DFT results

At the DFT-PBEsol level, GeSn8C in Imm2 shows a D(E) averaged from about 0.2 eV below to about 0.2 eV above E_F of 0.203 states/eV per atom. At the DFT-PBE level, Pt2GeSi in Pmn21 shows a D(E) averaged from about 0.2 eV below to about 0.2 eV above E_F of 0.248 states/eV per atom. At the AM05 level, Ir2Ni2SiGe3 in No. 6 (at 8 gigapascals) (remark: doubtful: the k-mesh, or the interpolation on it, may be too coarse) shows a D(E) averaged from about 0.2 eV below to about 0.2 eV above E_F of 0.350 states/eV per atom. At the DFT-PBEsol level, Mn2SbPb in No. 187 (+2% biaxial strain parallel to (0001)) shows a D(E) averaged from about 0.2 eV below to about 0.2 eV above E_F of 0.574 states/eV per atom, an avg. Fermi velocity v_F of 4.689 10⁵ m/s, a spin polarization near E_F of -0.61 % and a largest single-site spin moment (m_max) of 3.233 μ_B. At the DFT-PBE level, Li2SrGa2 in I4/mmm (+1% biaxial strain in the (001) plane) shows a D(E) averaged from about 0.2 eV below to about 0.2 eV above E_F of 0.310 states/eV per atom, an energy relative to the unstrained structure of 0.808 meV atom⁻¹ and an average in-plane normal stress (+ tensile, − compressive) of 0.594 GPa. At the vdW-DF level, AsAlNSb in P3m1 (remark: doubtful) shows a D(E) averaged from about 0.2 eV below to about 0.2 eV above E_F of 0.069 states/eV per atom. According to DFT-r2SCAN, CrMoN2 in No. 25 (-1.5% biaxial strain parallel to (001)) has a D(E) averaged from about 0.2 eV below to about 0.2 eV above E_F of 0.581 states/eV per atom and an avg. Fermi velocity v_F of 3.689 10⁵ m/s. At the DFT-r2SCAN level, BaSrRu2O6 in No. 44 (at 20 gigapascals) shows a D(E) averaged from about 0.2 eV below to about 0.2 eV above E_F of 0.232 states/eV per atom, a spin polarization near E_F of -80.77 % and a largest single-site spin moment (m_max) of 1.381 μ_B. At the DFT-r2SCAN level, Pt4SiGe in No. 187 shows a D(E) averaged from about 0.2 eV below to about 0.2 eV above E_F of 0.421 states/eV per atom. According to r2SCAN+SOC, ScTaBi2Cl2 in No. 10 (at 4 gigapascals) has a D(E) averaged from about 0.2 eV below to about 0.2 eV above E_F of 0.496 states/eV per atom. According to WC, YAu2Tl in No. 225 (at 1 gigapascals) has a D(E) averaged from about 0.2 eV below to about 0.2 eV above E_F of 0.444 states/eV per atom and an avg. Fermi velocity v_F of 8.534 10⁵ m/s. At the rev-vdW-DF2 level, Si2SeCTe5 in No. 156 shows a D(E) averaged from about 0.2 eV below to about 0.2 eV above E_F of 0.128 states/eV per atom.